{"compound": "Ti5Pt", "space_group": "Cmmm", "method": "PET-OMat-S (machine-learned potential)", "ΔEf [eV/atom]": -0.35}